Calculated properties

[GW (G₀W₀@PBE)] aluminum arsenide (AlAs), uniaxially strained by +2.25% along [111]: computed direct gap E_g,dir = 2.488 eV [measured: unstrained AlAs (zincblende, F-43m): smallest direct gap = 3.14 eV (300 K, transmission)]
[HSE06@PBE] layered lithium niobite: computed direct gap E_g,dir = 2.430 eV
[GW (G₀W₀@LDA)] Mg2Si (Fm-3m): computed direct gap E_g,dir = 2.300 eV [measured: smallest direct gap = 2.1 eV (fluorite, Γ15 to Γ1 transition, from optical spectra)]
[PBE0@PBE] SrGaSiH (P3m1): computed direct gap E_g,dir = 2.326 eV